Computed values

When HfZr5GaBi2 (Amm2) is calculated with DFT-LDA (remark: doubtful: it includes the strain energy of another functional's geometry), the formation enthalpy is -0.48 eV/atom.